Simulation summary

r²SCAN predicts that Al (aluminum) (Fm-3m, cubic) (compressive loading in the [111] direction, uniaxial stress state) (remark: past the first instability in r2SCAN) has a shortest interatomic distance d(Al–Al) at the highest stress for pairs that were neighbours before straining of 2.64 angstrom and a maximum Al-Al distance at maximum stress among pairs that are neighbors at zero strain of 3.03 angstrom.
r²SCAN gives the Σ3 (110)‖(114)[1-10] asymmetric tilt grain boundary in CsCl-type RuAl a min. Al-Al interatomic distance, d_min of 2.49 angstrom, a nearest-neighbour Al–Ru spacing (minimum) of 2.42 angstrom and a min. Ru-Ru interatomic distance, d_min of 2.32 angstrom.